monoclinic Sr$_3$P$_{14}$ (#14) was studied in r2SCAN, where its κ-weighted median phonon MFP (r2SCAN, BTE, 300 K) equals 5.6 nm and its four-phonon scattering fraction for heat-carrying modes at 300 K from the Boltzmann transport equation with r2SCAN equals 13.0 %. orthorhombic La$_2$ZnO$_4$ (#64) was studied in r2SCANh, where its total (electronic + ionic) dielectric constant equals 70.4. rhombohedral InSbTe$_3$ (#160) was studied in rev-vdW-DF2, where its density equals 6.43 g/cm³ and its formation energy ΔE$_{cp}$ relative to the most competing phases equals 11 meV atom⁻¹. KGaSb4 (Pnma) was studied in HSE06, where its calculated minimum direct energy gap equals 0.76 eV. Within linear response in r2SCAN, orthorhombic Ca$_2$YO$_3$ (#71) is found to have a λ of 0.38. NdPd2Sn2 (P4/nmm) was studied in r2SCAN, where its width of the hyperbolic energy window equals 0.00 eV, its CIELAB chroma equals 10, its CIELAB lightness equals 74, its a* (redness/greenness) equals 3, its CIELAB b* equals 10 and its minimum plasma frequency over polarization directions equals 4.58 eV. Within r2SCANh, tetragonal CuHg$_2$BS$_4$ (#121) is found to have a ΔH$_f$ of -0.30 eV atom⁻¹. rhombohedral Li$_6$TeO$_6$ (#148) was studied in r2SCAN, where its magnetic moment per atom equals 0.00 μB per atom.